First-principles data

## SnTiZn2Na4S2Se6 (Cm, no. 8)
HSE06 hybrid DFT results
mean distance from Sn to its 4 nearest neighbours: 2.499 Å
mean distance from Ti to its 4 nearest neighbours: 2.357 Å

## Ni2Pd2CoFe5 (P4/mmm, no. 123)
r2SCAN meta-GGA results
bulk modulus: 184 GPa

## NaRbO (P4/nmm, no. 129), (100)-oriented surface, t_film = 10.1 Å
SCAN results
calculated band gap: 1.3 eV

## ZnHgSTe (P-4m2, no. 115), As_Te center (next to 4 Hg), 1 in every 8 substituted
r2SCAN meta-GGA results
lattice constant a: 4.184 Å
lattice constant c: 12.17 Å
mean distance from the doped site to its 4 nearest neighbours: 2.575 Å
change in volume per atom: -1.685 %

## Ga2CuAuLa (P4/nmm, no. 129), (110)-oriented surface, t_film = 4.3 Å
r2SCAN meta-GGA results
work function: 3.9 eV

## Zn6SiGe2O12 (P1, no. 1)
DFT (PBEsol) results
formation energy: -1.8 eV/atom

## ZrBaSiO5 (C2/c, no. 15), K_Ba center, 1 in every 4 substituted
r2SCAN+D3(BJ)-ATM results
net spin moment of the cell: 1 μB
largest spin moment on one atom: 0.158 μB

## Ca2Ir3ZnGa4 (P-4m2), neutral Ir-on-Ca antisite, 30-atom cell
HSE06 hybrid DFT results
density of states within about 0.4 eV of the Fermi level: 0.357 states/eV per atom